DFT results

Formula; Symmetry; System; Method; Remark; Result; experiment
chalcopyrite copper aluminum diselenide; I-42d, no. 122; native aluminum interstitial (Al(i)), defect formation energy minimized over growth conditions; r2SCAN with HSE06 band edges; -; formation energy with Fermi level in mid gap 3.90 eV; -
VS2; P-3m1; -; HSE06; -; calculated layer band gap 0.58 eV; -
RhAs2; P21/c; O on As's site, site 4e at 0.16 0.13 0.82, in the growth that favours it most; r2SCAN with HSE06 band edges; further charges may be stable; "formation energy with Fermi level at valence band top (charge +1) 1.44 eV; formation energy with Fermi level at valence band top (charge 0) 1.72 eV; formation energy with Fermi level at valence band top (charge -1) 1.98 eV"; -
tetragonal LaIr2Si2; P4/nmm, no. 129; neutral silicon vacancy defect (Vac(Si)), 2b site (0.75, 0.25, 0.5), under Si-rich conditions; r2SCAN; -; "unrelaxed formation energy 2.37 eV; change of net moment 0.0 μB"; -
orthorhombic silver metasilicate (Ag2SiO3); P212121, no. 19; (011) surface, outermost layer Ag, subsurface half a plane of Ag and O, from the bulk band edges; HSE06; -; electron affinity 3.2 eV; -
pyrite-type MnTe2; Pa-3; (100) surface, ending in half a plane of Mn over Te; r2SCAN+rVV10; -; tensile surface stress averaged over directions -0.1 N/m; -
6H-ZnSe; P63mc; (10-10) surface, ending in half a plane of ZnSe over ZnSe, from the bulk band edges; HSE06; -; electron affinity 4.0 eV; ZnSe (F-43m): electron affinity 4.09 eV (approximate value)
Mg2I3Cl; C2/m; -; r2SCAN+rVV10; -; formation energy -1.4 eV/atom; -
orthorhombic AgNiSbS3; P212121, no. 19; substitutional fluorine on the sulfur site (F(S)), 4a position (0.16, 0.12, 0.91), optimal growth conditions for forming this defect; r2SCAN with HSE06 band edges; -; formation energy with Fermi level in mid gap 1.09 eV; -
cubic ScRhTe; F-43m, no. 216; (111) surface, outermost layer half a plane of Te, subsurface Sc, from the bulk band edges; r2SCAN; -; ionization potential 4.5 eV; -
L12 Pt3In; Pm-3m, no. 221; (100) surface, outermost layer PtIn, subsurface 2 Pt and, on the other side, outermost layer 2 Pt, subsurface PtIn; r2SCAN; -; "mean surface energy 1.70 J/m²; mean tensile surface stress averaged over directions 2.1 N/m"; -
monoclinic Sr2RhSbO6; P21/c, no. 14; (001) surface, outermost layer Sr2O2, subsurface 2 O, from the bulk band edges; r2SCAN; -; electron affinity 1.9 eV; -